Calculated properties

tantalum niobium phosphide TaNbP2 (P-3m1) by SevenNet-0 (machine-learned potential) => softest optical mode frequency at q = 0 (negative if unstable) 53.19 cm-1